Computed values

| formula | space group | system | theory | remark | result |
|---|---|---|---|---|---|
| W substituted for Ti at the (113) twin boundary in TiSi2 (C54 structure) | - | 1.4 solute atoms per nm², with a the shortest axis and c the longest | RPBE | not checked against measurements; the solute's site lies off the boundary plane | segregation energy from the same sort of site in bulk TiSi2 (negative if bound) (most stable site) 0.01 eV |
| (NH2 + H)/AlN(10-10) at full coverage (one NH2 atop each surface Al, one H atop each surface N) | - | band of the C-H stretch of CH2 bonded to C and N (the 3rd highest in wavenumber of 3 such; 4 modes per cell) at the reacting site after the step N-H* + Hf(NEtMe)4 → N-Hf(NEtMe)3* + HNEtMe, 0.9 nm² cell | r2SCAN+rVV10 | noisy force constants; the product may have lower forms | Cartesian force constant between the bond's two atoms (along the bond) 25.8 eV/Å² |
| the gas-phase reaction Al(CH3CH(CH2)CH3)2(acac) → Al(CH3CH(CH2)CH3)(acac)(CH3) + CH3CHCH2 | - | acac: acetylacetonate | r2SCAN-D4//PBE0-D3(BJ) | the same calculation in ωB97M-V missed its lab check on main-group barriers | activation enthalpy at 298 K (one step) 221.1 kJ/mol |
| CH3C(CH)O* → CH3CCH* + O* on Mo(110) | - | - | optB88-vdW//rev-vdW-DF2 | the same calculation in rev-vdW-DF2 missed its lab check | activation barrier from the adsorbed reactant 0.11 eV |
| In-Ga-Zn oxide (amorphous, 1:1:4 metal atomic ratio) | - | O atom (bonded to 3 Zn; 3.17 Å from the defect) at an O vacancy (charge +2; the missing O was bonded to 1 In and 3 Zn; nearest metals Zn at 1.9 Å, Zn at 2.1 Å, In at 2.2 Å, Zn at 2.5 Å and Zn at 3.6 Å) | HSE06 on r2SCAN geometries | such values missed their lab check; a learned potential made the glass | quadrupole coupling C_Q of ¹⁷O 5.19 MHz |
| Hf2S (dihafnium sulfide) | P6_3/mmc | r2SCAN structure | PBEsol | - | ballistic conductance per area (across the (0001) plane) 0.278 ×10¹⁵ S/m²; ballistic conductance per area (across the (10-10) plane) 0.327 ×10¹⁵ S/m²; ballistic conductance per area (across the (11-20) plane) 0.330 ×10¹⁵ S/m²; ballistic conductance per area (across the (10-11) plane) 0.330 ×10¹⁵ S/m² |
| In-Ga-Zn oxide (amorphous, 1:3:2 metal atomic ratio) | - | O atom (bonded to 3 Ga at 1.84 to 1.94 Å), defect-free, quenched sample 3 | r2SCAN | such values missed their lab check; a learned potential made the glass | quadrupole coupling C_Q of ¹⁷O 4.37 MHz; field-gradient asymmetry η 0.64 |
| dissociative electron attachment to gas-phase SbHF yielding SbF⁻ + H | - | - | CCSD(T)//ωB97X-D3(BJ) | not checked against measurements | thermochemical threshold energy at 0 K 1.26 eV |
| amorphous Si3N4 with NH2 and NH surface densities of 4.3 and 4.3 nm⁻², respectively | - | In atom (in C2H6In; bonded to 2 C, and to 2 N of the surface) of reacted InMe3 (split into C2H6In (on N) and CH3 (on Si)), coverage 0.86 per nm² | r2SCAN ΔSCF on r2SCAN+rVV10 geometries | not checked against measurements; one small patch, and a learned potential made the glass; the surface is metastable, as it has a lower form; other products may be lower | core-level In 3d5/2 binding-energy shift (relative to In bonded to 3 C in gaseous InMe3) -1.44 eV; initial-state part of the In 3d5/2 shift (relative to In bonded to 3 C in gaseous InMe3) -0.24 eV; final-state (screening) part of the In 3d5/2 shift (relative to In bonded to 3 C in gaseous InMe3) -1.20 eV |
| NiAl(110) (clean surface) | - | surface Al atom (bonded to 6 Ni and 4 Al, and to W of the adsorbate; 0.1 Å above the adsorbate-free surface's top heavy atom) beside reacted W(CO)6 (split into C5O5W (on Al and Ni) and CO (on Ni)), coverage 1.08 per nm² | r2SCAN ΔSCF on r2SCAN+rVV10 geometries | its lab check passed, but had no case like this; other products may be lower | core-level Al 2p3/2 binding-energy shift (relative to the substrate's own line) -0.05 eV; initial-state part of the Al 2p3/2 shift (relative to the substrate's own line) 0.10 eV; final-state (screening) part of the Al 2p3/2 shift (relative to the substrate's own line) -0.15 eV |
| clean (-111)-oriented monoclinic ZrO2 surface | - | surface O atom (bonded to 3 Zr, and to C of the adsorbate; 0.3 Å below the adsorbate-free surface's top heavy atom) beside intact adsorbed HCOOH, coverage 0.75 per nm² | r2SCAN on r2SCAN+rVV10 geometries | at best metastable, as a reacted form is lower | Bader charge of O (ground state) -1.30 e; Bader charge of O (with the core hole, counting its charge) -0.77 e |
| lattice diffusion of Ag in fcc Au | - | - | RPBE | the same calculation in r2SCAN missed its lab check | activation energy including any defect formation 0.79 eV |
| interstitial H near the SiO2/4H-SiC interfaces on both polar faces | - | 1.0 Å into the 4H-SiC from interface 1, the Si face, (0001), of 4H-SiC against SiO2, bonded to 1 C + 1 Si at charge +1, bonded to 3 Si at charge -1 | r2SCAN | one site in one model; shallow levels aren't counted; its depth differs with its charge | stable charge with the Fermi level at the VBM of 4H-SiC 1 e; stable charge with the Fermi level at the CBM of 4H-SiC -1 e |
| anatase TiO2 | I41/amd | La on Ti's site | r2SCAN with HSE06 band edges | a further charge may be stable; this method missed its lab check | highest stable charge 3 e; lowest stable charge -1 e |
| Cu interstitial at the (10-12) twin boundary in WC-type TaN | - | most stable interstitial site, one solute atom per 0.69 nm² | r2SCAN | not checked against measurements | segregation energy from an interstitial site in bulk TaN (negative if bound) -5.35 eV |
| aqueous conversion of [LaF3(H2O)5] (distorted dodecahedral, singlet) to [LaF3(H2O)3] (octahedral, singlet) | - | balanced by liquid water | LC-ωPBE-D3(BJ)/SMD//B3LYP-D4 with no outer waters | not checked against measurements | standard Gibbs energy change at 25 °C -24.4 kJ/mol |
| otherwise clean Si(001)-2×1, with one Ge atom just under the site | - | reaction SiH2* → SiH* + H* (decomposition of an adsorbed fragment; the group's H moves to a surface Si atom that is two bonds from its site) bridging the two atoms of one dimer (Si and Si), 2.36 nm² cell | rev-vdW-DF2//r2SCAN+rVV10 | not checked against measurements; the path was followed in a higher electronic state | reaction energy 0.16 eV |
| TiO2 in the rutile structure with B on 2 of the Ti sites and 1 O site left vacant in 16 formula units | - | lowest arrangement found, stress-free, space group P1, the ideal rutile cell's axes a ≤ b | r2SCAN+rVV10 | not checked against measurements | lattice constant a 4.583 Å; lattice constant b 4.602 Å; lattice constant c 2.925 Å; volume per formula unit 30.84 Å³; largest deviation of a cell angle from 90° 0.1 degrees |
| zinc blende aluminium phosphide | F-43m | Ta interstitial (Ta_i) | HSE06 | - | distance from the Ta atom to its nearest neighbour, Al (charge +2) 2.61 Å; distance from the Ta atom to its nearest neighbour, Al (charge +1) 2.53 Å |
| the reaction Mo(NH2)F3* → Mo(NH)F3* + H* on Mo/N-terminated β-Mo2N(001) | - | - | harmonic transition-state theory on rev-vdW-DF2 | this method missed its lab check on barriers; the program warned about an electronic state | log10 of the forward rate constant in s⁻¹ (200 °C) 3.0; log10 of the forward rate constant in s⁻¹ (300 °C) 4.8; log10 of the forward rate constant in s⁻¹ (400 °C) 6.1; log10 of the backward rate constant in s⁻¹ (300 °C, per site at unit coverages) 1.5 |
| Rh(C2H5)(PF3)2* → Rh(C2H4)(PF3)2* + H* on Rh(111) | - | - | optB88-vdW//rev-vdW-DF2 | the same calculation in rev-vdW-DF2 missed its lab check | activation barrier from the adsorbed reactant 0.68 eV |
| underdense amorphous InGaZnO4 of density 5.53 g/cm³ | - | O atom (bonded to 1 In, 2 Ga and 1 Zn; 3.93 Å from the defect) at interstitial H (charge +1; as a hydroxyl; nearest metals Zn at 2.6 Å, In at 2.7 Å, In at 2.8 Å, Ga at 3.2 Å and Ga at 3.2 Å) | LAK on r2SCAN geometries | such values missed their lab check; a learned potential made the glass; includes a lasting rearrangement of the glass | quadrupole coupling C_Q of ¹⁷O 2.26 MHz |
| Si(111) covered by 1 ML H (one per top Si atom) | - | etch step (*Si)GeBr3 + HF(g) → *SiH + GeBr3F(g) (HF breaking the last Ge-Si back bond), 1.15 nm² cell | r2SCAN+rVV10 | not checked against measurements | adsorption energy before reaction (negative if bound) -0.27 eV; reaction energy (from the separated reactants to the separated products) 0.24 eV; reaction energy (from the separated reactants to the adsorbed products, before desorption) -0.04 eV; desorption energy of the gaseous product 0.27 eV |
| aqueous Si(NH2)3-OSiH3 + H3PO4 reaction (Si–O cleavage, silicon oxynitride cluster model) | - | 3 further explicit waters, etchant at 1 mol/L, an alternative to the lowest path found, associative path | r2SCAN-D4/SMD//B3LYP-D4 | this method missed its lab check | Gibbs energy barrier at 25 °C (largest rise from the reactants or any minimum reached first) 115.6 kJ/mol |